Computed values

formula; symmetry; functional; result
PrGa3(BO3)4; R32; r2SCAN shifted to the HSE06 gap; "refractive index for 589 nm light polarised normal to the c axis 1.82; refractive index at 589 nm for light polarized along c 1.76"
MgCo3P8O24; C2; r2SCAN+U shifted to the HSE06 gap; "n (λ = 589 nm, E nearly ⊥ bc) 1.62; RI at 589 nm (along b) 1.63; n(589 nm) at 9° from c 1.65"
RbTl2PaCl8; P2/m; r2SCAN+rVV10 shifted to the HSE06 gap; "real part of the refractive index at 589 nm with the electric field 11° off the a axis 1.86; n(589 nm) at 27° from c 1.94; RI at 589 nm (along b) 1.96"
Na2SrCl4; Cmcm; r2SCAN+rVV10 shifted to the HSE06 gap; "refractive index na at 589 nm 1.69; RI at 589 nm (along b) 1.67; refractive index at 589 nm for light polarized along c 1.66"
Sr2Ta2O7; C2/m; r2SCAN shifted to the HSE06 gap; "refractive index n at 589 nm for polarisation normal to (100) 1.77; refractive index at 589 nm for light polarized along c 1.79; RI at 589 nm (along b) 1.82"
Li3Y2NpSe6; C2/m; r2SCAN shifted to the HSE06 gap; "refractive index n for 589 nm light polarised normal to (001) 2.46; refractive index na at 589 nm 2.90; RI at 589 nm (along b) 2.92"
C12H14CaN4O8; C2/c; r2SCAN+rVV10 shifted to the HSE06 gap; "real part of the refractive index at 589 nm with the electric field 45° off the a axis 1.63; RI at 589 nm (along b) 1.66; n(589 nm) at 22° from c 1.82"
Co3PaO6; P-1; r2SCAN+U shifted to the HSE06 gap; "real part of the refractive index at 589 nm with the electric field 26° off the a axis 1.91; n(589 nm) at 50° from c 2.18; refractive index for 589 nm light polarised at an angle of 18° to the b-axis 2.28"
C13H9BrN4; Cc; r2SCAN+rVV10 shifted to the HSE06 gap; "real part of the refractive index at 589 nm with the electric field 19° off the a axis 1.53; RI at 589 nm (along b) 1.95; n(589 nm) at 22° from c 2.29"
Ca4UN4; C2/m; r2SCAN shifted to the HSE06 gap; "refractive index for 589 nm light polarised at an angle of 6° to the b-axis 2.45; n(589 nm) at 13° from c 2.63; real part of the refractive index at 589 nm with the electric field 43° off the a axis 2.83"
Tl2InAlF6; R-3; r2SCAN shifted to the HSE06 gap; "refractive index for 589 nm light polarised normal to the c axis 1.90; refractive index at 589 nm for light polarized along c 2.05"
LuScS2Cl2; Pmm2; r2SCAN+rVV10 shifted to the HSE06 gap; "refractive index na at 589 nm 2.26; RI at 589 nm (along b) 2.41; refractive index at 589 nm for light polarized along c 2.13"
GdPSe2S2; P-1; r2SCAN+rVV10 shifted to the HSE06 gap; "n(589 nm) at 19° from c 2.56; real part of the refractive index at 589 nm with the electric field 8° off the a axis 2.60; refractive index for 589 nm light polarised at an angle of 20° to the b-axis 2.75"
FrCa2Ta3O10; P4/mmm; r2SCAN shifted to the HSE06 gap; "refractive index for 589 nm light polarised normal to the c axis 1.98; refractive index at 589 nm for light polarized along c 2.04"
Cs3Rb2CeF9; P-3m1; r2SCAN shifted to the HSE06 gap; "refractive index for 589 nm light polarised normal to the c axis 1.46; refractive index at 589 nm for light polarized along c 1.47"
Na2AgOsCl8; P2/m; r2SCAN+rVV10 shifted to the HSE06 gap; "RI at 589 nm (along b) 1.51; refractive index na at 589 nm 1.93; refractive index n for 589 nm light polarised normal to (001) 2.33"